Simulation summary

compound; space group; system; theory; remark; result
WMo₂Se₄Te₂; -; sulfur incorporated on the selenium sublattice (site 2 of 4) in a sheet, 1 in 12; HSE06; doubtful; E_vac − E_CBM 4.03 eV
Cs₂AuH₅; I4mm, no. 107; -; SevenNet-l3i5 (machine-learned potential); -; minimum optical phonon frequency ω_min at the Γ point (imaginary modes negative) 44.18 1/cm
Zr₂Ta₃Ir; P6₃/mmc, no. 194; -; PBEsol; without LO-TO splitting; highest-frequency Γ mode without LO–TO splitting 247 1/cm
Al5NAs4; Cm; neutral Al vacancy (site 1 of 5), 30-atom cell; DD-r2SCANH; doubtful: the moment doesn't fit the electron count, so bands are partly filled on this k-mesh; "calculated largest spacing between adjacent energy levels near the Fermi level 0.455 eV; calculated highest occupied to lowest unoccupied eigenvalue gap 0.000 eV; total spin magnetic moment of the cell 1.5 μB; maximum atom-resolved spin moment 0.356 μB"